{"compound": "Fe1 Zr2", "space_group": "Pnma", "method": "DFT-r2SCAN", "density of states at the Fermi energy [per eV per atom]": 0.87}
{"compound": "Co1 Ge3 Pr1", "space_group": "I4mm", "method": "DFT-r2SCAN", "density of states at the Fermi energy [per eV per atom]": 0.34}
{"compound": "B1 Hf4 Te5", "space_group": "C2/m", "method": "r2SCAN+rVV10", "density of states at the Fermi energy [per eV per atom]": 0.32}
{"compound": "Al1 Pd2 Sc3", "space_group": "P4/mmm", "method": "DFT-r2SCAN", "density of states at the Fermi energy [per eV per atom]": 0.68}
{"compound": "Au2 Bi1 Sb2", "space_group": "R-3m", "method": "r2SCAN+rVV10", "density of states at the Fermi energy [per eV per atom]": 0.45}
{"compound": "Ge2 In6 Pd1", "space_group": "P-62m", "method": "DFT-r2SCAN", "density of states at the Fermi energy [per eV per atom]": 0.42}
{"compound": "Ti2VAu", "space_group": "Ama2", "method": "DFT-r2SCAN", "density of states at the Fermi energy [per eV per atom]": 0.63}
{"compound": "Hf8C4ON3", "space_group": "R-3m", "method": "DFT-r2SCAN", "density of states at the Fermi energy [per eV per atom]": 0.18}